First-principles data

Te on S's site in LaCuTeS (P21/c) (in the growth that favours it most) was studied in r²SCAN with HSE06 band edges, where its formation energy with Fermi level at valence band top (charge 0) equals 0.61 eV.
Li on Rb's site in Rb2Li14Pb3O14 (Immm) (in the growth that favours it most) was studied in r²SCAN with HSE06 band edges, where its formation energy with Fermi level at valence band top (charge 0) equals 0.72 eV.
Within r²SCAN with HSE06 band edges, Tm on Ba's site in BaZn2O3 (Immm) (in the growth that favours it most) is found to have a formation energy with Fermi level at valence band top (charge +1) of -0.14 eV, a formation energy with Fermi level at valence band top (charge 0) of 3.00 eV and a formation energy with Fermi level at valence band top (charge -1) of 6.72 eV.
Within r²SCAN+rVV10 with HSE06 band edges, interstitial S in MoSeS (P-3m1) (in the growth that favours it most) (remark: further charges may be stable) is found to have a formation energy with Fermi level at valence band top (charge 0) of 3.11 eV and a formation energy with Fermi level at valence band top (charge -2) of 5.79 eV.